Computed values

compound  symmetry  theory  remark  ΔHf [eV/atom]
tetragonal Ni₅Pt  P4/mmm  DFT-PBEsol  -  0.0
tetragonal GaInCdSiAs₄  I-4  DFT-HSE06  -  -0.3
tetragonal Nb₄TaGe₃  I4/mcm  BEEF-vdW  doubtful: it includes the strain energy of another functional's geometry  -0.4
orthorhombic RhMg₂Sr  Cmcm  DFT-r2SCAN  -  -0.3
monoclinic CaSrSi₂N₂  P2₁/m  PET-OMat-S (machine-learned potential)  -  -0.8
Ba5Sr2Au2  P-3m1  DFT-PBEsol  -  -0.3
hexagonal InNi₂Y  P6₃/mmc  DFT-HSE06  doubtful: it includes the strain energy of another functional's geometry  -0.4
YZr5In6  Immm  DFT (LDA)  doubtful: it includes the strain energy of another functional's geometry  -0.4
orthorhombic Pd₂RbCs₃H₄  Amm2  DFT-PBEsol  -  -0.2
CsCuCdSeS  C2/m  DFT-HSE06  -  -0.9
monoclinic Zn₃CdS₃Te  Cm  DFT-r2SCAN  -  -0.8
rhombohedral BiSnAu  R3  MACE-MPA-0 (machine-learned potential)  -  0.0
BaCu2P2  I4/mmm  r2SCAN+SOC  doubtful: it includes the strain energy of another functional's geometry  -0.6
monoclinic In₃AlGaBP₆  Cm  DFT-r2SCAN  -  -0.3
SnPt2STe2Se3  Cm  PET-MAD-S 1.6 (machine-learned potential)  doubtful: it includes the strain energy of another functional's geometry  -0.4
tetragonal ZnAgZr₄  P4/mmm  DFT-HSE06  doubtful: it includes the strain energy of another functional's geometry  -0.2
AlInGa6Te6Se2  Cm  rev-vdW-DF2  -  -0.4
monoclinic CuZnGa₂In₂O₈  Pm  SCAN  doubtful: it includes the strain energy of another functional's geometry  -1.7
HfTi2Ir2PdZnIn2  Amm2  BLYP  doubtful: it includes the strain energy of another functional's geometry  -0.5
rhombohedral In₃Se₄  R-3m  r2SCAN+D3(BJ)  -  -0.7
orthorhombic Sc₄N₂Te₃  Pnma  DFT-r2SCAN  -  -1.7
Cu2NiAlTe4  I-42m  DFT-r2SCAN  -  -0.2
orthorhombic ordered Pt₂Al₀.₅Ga₀.₅  Pmc2₁  DFT-PBEsol  -  -0.6
tetragonal Sc₄Y₂Ge₃O₂  I4/mmm  DFT-PBEsol  -  -1.8